Computed values

1. Li2CdB2 [No. 187], (0001) facet: DFT (r2SCAN) specific surface energy 0.45 J/m^2
2. Sn6As2P3S [No. 65], (110) facet: DFT (r2SCAN) specific surface energy 0.38 J/m^2